Calculated properties

HSE06 on r2SCAN geometries gives an O atom (bonded to 1 In, 1 Ga and 1 Zn; 3.20 Å from the defect) at an O vacancy holding one H (charge +1; as H on metal; the missing O was bonded to 2 Ga and 1 Zn; nearest metals Ga at 1.8 Å, Zn at 2.0 Å, Ga at 2.8 Å, Zn at 3.2 Å and In at 3.3 Å) in amorphous InGaZnO4 (remark: such values missed their lab check; a learned potential made the glass) an oxygen-17 quadrupolar coupling C_Q of 4.57 MHz.